Compound, Symmetry, System, lab value, Method, Result
monoclinic iron nickel arsenide FeNiAs₈, C2/c, -, -, PBE, lattice constant a 5.629 Å; lattice constant b 11.27 Å; lattice constant c 12.07 Å; β of the conventional cell 92.60 °
cubic ruthenium silver oxide RuAgO₃, Fd-3m, +1% uniaxial strain along [111], -, LDA, lattice constant a 9.901 Å; density 7.033 g/cm³; mean distance to the nearest neighbour 2.012 Å; shortest distance from Ru to its first shell of neighbours 1.899 Å; longest distance from Ru to its first shell of neighbours 1.911 Å; mean transverse strain -0.284 %
In5Ga3Se5S3, Pm, +1% biaxial strain in the (001) plane, -, r2SCAN+D3(BJ), lattice constant a 6.778 Å; lattice constant b 3.887 Å; lattice constant c 16.30 Å; density 4.929 g/cm³; mean distance to the nearest neighbour 2.499 Å; shortest distance from Ga to its first shell of neighbours 2.354 Å
orthorhombic zinc manganese oxide ZnMn₂O₄, Imma, +0.5% biaxial strain in the (001) plane, "unstrained ZnMn2O4 (hetaerolite, I41/amd): density = 5.23 g/cm³ (calculated from X-ray cell)", PBE, lattice constant a 5.895 Å; lattice constant b 6.003 Å; lattice constant c 8.658 Å; density 5.187 g/cm³; mean distance to the nearest neighbour 1.961 Å; shortest distance from O to its first shell of neighbours 1.916 Å
orthorhombic In₃SbBi₂, Pmm2, -2% biaxial strain in the (001) plane, -, PBEsol, lattice constant a 4.708 Å; lattice constant b 14.40 Å; lattice constant c 5.024 Å; density 8.619 g/cm³; mean distance to the nearest neighbour 3.042 Å; shortest distance from Sb to its first shell of neighbours 3.010 Å
tetragonal Co₄FePt₃ intermetallic, I4/mmm, +1% biaxial strain in the (001) plane, -, PBEsol, lattice constant a 5.302 Å; lattice constant c 7.151 Å; density 14.49 g/cm³; mean distance to the nearest neighbour 2.590 Å; shortest distance from Fe to its first shell of neighbours 2.590 Å; longest distance from Fe to its first shell of neighbours 2.651 Å
W4SSe7, P3m1, +2.4% biaxial strain in the (0001) plane, -, PBE+D3(BJ), lattice constant a 3.342 Å; lattice constant c 25.19 Å; density 8.995 g/cm³; mean distance to the nearest neighbour 2.531 Å; shortest distance from Se to its first shell of neighbours 2.547 Å; longest distance from Se to its first shell of neighbours 2.556 Å
CdZnSSe, Pmm2, +1% biaxial strain in the (010) plane, -, PBE, lattice constant a 4.115 Å; lattice constant b 4.090 Å; lattice constant c 5.945 Å; density 4.793 g/cm³; mean distance to the nearest neighbour 2.474 Å; shortest distance from Se to its first shell of neighbours 2.490 Å